When diffusion of B along the Rh(111)–Ti(0001) coincidence boundary (heterointerface cell of 16:13 surface cells at 13.9°, Ti lattice strained to fit by 1.6% and 1.6%) is calculated with DFT (PBEsol) (remark: the same calculation in r2SCAN missed its lab check; an idealized interface), the energy of the B interstitial relative to the lowest-energy B configuration there is 0.00 eV.